First-principles data

According to r2SCAN, Pt15IrSe16 [Fmmm] (remark: with spin-orbit coupling) has an energy above the lowest-energy combination of other phases of 67 meV atom⁻¹.